gas-phase reaction SeI2 + NH3 → SeI(NH2) + HI / CCSD(T)//PBE0-D3(BJ) (remark: not checked against measurements) / ΔH_rxn at 298 K 66.0 kJ mol⁻¹
gas-phase reaction GeCl3(OiPr) → GeHCl3 + Me2CO / r2SCAN-D4//PBE0-D3(BJ) (remark: not checked against measurements) / ΔH_rxn at 298 K 86.7 kJ mol⁻¹